| Crystal | Symmetry | System | Theory | Remark | Top optical phonon [cm⁻¹] |
|---|---|---|---|---|---|
| Rh4CoNiAl6 | C2/m | - | DFT (PBEsol) | without LO-TO splitting | 375 |
| tetragonal TiRhAgAl | #119 | - | PET-OMat-S (machine-learned potential) | without LO-TO splitting | 309 |
| MnGeF4 | R-3m | - | rVV10 | without LO-TO splitting | 332 |
| cubic HfPdAuAl | #216 | - | MACE-MPA-0 (machine-learned potential) | without LO-TO splitting | 213 |
| orthorhombic NiCo<sub>3</sub>B<sub>2</sub> | #42 | - | PET-OMat-S (machine-learned potential) | without LO-TO splitting | 510 |
| monoclinic W<sub>2</sub>Ta<sub>2</sub>C<sub>3</sub> | #12 | - | MACE-MPA-0 (machine-learned potential) | without LO-TO splitting | 627 |
| rhombohedral Zn<sub>3</sub>Hg<sub>2</sub>STe<sub>4</sub> | #160 | - | DFT (r2SCAN) | without LO-TO splitting | 264 |
| tetragonal Pd<sub>2</sub>Pt<sub>2</sub>Al | #139 | - | PET-OMat-S (machine-learned potential) | without LO-TO splitting | 329 |
| orthorhombic Zr<sub>2</sub>Co<sub>2</sub>Ni | #71 | - | MACE-MPA-0 (machine-learned potential) | without LO-TO splitting | 232 |
| orthorhombic Ba<sub>4</sub>Sr<sub>6</sub>PdRh | #47 | - | MACE-MPA-0 (machine-learned potential) | without LO-TO splitting | 137 |
| WPt4 | I4/m | - | EAM (force field) | without LO-TO splitting | 145 |
| monoclinic C<sub>18</sub>H<sub>10</sub>Br<sub>2</sub>N<sub>2</sub>O<sub>4</sub> | #14 | at 2 GPa | rVV10 | doubtful: the cell's symmetry or starting geometry may have kept it from a lower structure; without LO-TO splitting | 3180 |
| AgCdF3 | No. 221 | - | PET-OMat-S (machine-learned potential) | without LO-TO splitting | 445 |
| Mn3Si | Pm-3n | - | DFT (PBEsol) | without LO-TO splitting | 404 |
| La4IrSeS2 | P2/m | - | PET-OMAD-S (machine-learned potential) | without LO-TO splitting | 244 |
| Pb6SSe4Te | P3m1 | - | PET-OMat-S (machine-learned potential) | without LO-TO splitting | 190 |
| C38H40Cl6N6O2S2 | P-1 | at 2 GPa | rVV10 | without LO-TO splitting | 3127 |
| monoclinic C<sub>14</sub>H<sub>12</sub>F<sub>4</sub>At<sub>2</sub>N<sub>2</sub> | #14 | - | rVV10 | without LO-TO splitting | 3064 |
| monoclinic Ag<sub>8</sub>Sn<sub>3</sub> | #12 | - | DFT (PBEsol) | without LO-TO splitting | 146 |
| trigonal HfV<sub>3</sub>Mg<sub>2</sub>C<sub>2</sub> | #156 | - | PET-OMat-S (machine-learned potential) | without LO-TO splitting | 662 |
| rhombohedral BaTaP<sub>2</sub> | #166 | - | hybrid DFT (HSE06) | without LO-TO splitting | 363 |
| rhombohedral Zn<sub>2</sub>AlBiO<sub>6</sub> | #146 | - | MACE-MPA-0 (machine-learned potential) | without LO-TO splitting | 598 |
| tetragonal Mn<sub>2</sub>Fe<sub>3</sub>Co<sub>5</sub> | #123 | - | DFT (PBEsol) | without LO-TO splitting | 291 |
| orthorhombic RuCrAs<sub>2</sub> | #26 | - | SevenNet-0 (machine-learned potential) | without LO-TO splitting | 231 |